Computed values

LiRhSSe (R3m) / HSE06 / calculated direct band gap 1.918 eV
Li2GeSe3 (Imm2) / PBEsol / calculated direct band gap 0.672 eV
LiMgBO3 (P-1), constrained to the LiCdBO3 lattice / M06-2X / calculated direct band gap 8.683 eV
ordered Ba3Si0.5Ge0.5O (Imm2), under 2 GPa / HSE06 / calculated direct band gap 0.273 eV